The reaction [C8H17S]* + Ru(tmm)(CO)3 → [C8H17S]Ru(tmm)(CO)2* + CO (Ru(tmm)(CO)3 = tricarbonyl(trimethylenemethane)ruthenium) at a full inhibitor layer of 1-octanethiol (bound by OctSH → C8H17S* + ½ H2; 5.7 per nm²), less one molecule per cell, on bare Ru(0001) surface (1.57 nm² periodic slab model) was studied in rev-vdW-DF2//r2SCAN+rVV10 (remark: not checked against measurements; from a constrained structure, not a true saddle; the reference layer relaxed to a lower form; the top may be a constrained point on the way into the layer), where its E_TS − E(separated reactants) equals 1.07 eV.
Within optB88-vdW//r2SCAN+rVV10, the reaction Ru(dmpd)* + H2 → RuH(dmpd)* + H* (with that H on an atom that held the fragment) on amorphous Ta2O5 with 4.7 OH per nm², carrying the product of O-H* + Ru(dmpd)2 → O-Ru(dmpd)* + Hdmpd (1.27 nm² cell) (remark: not checked against measurements; a lower path may exist; an unconfirmed saddle; one patch of a glass that a learned potential made; the precursor's own reaction is doubtful; the slab has a lower form) is found to have an E_TS − E(separated reactants) of 0.80 eV.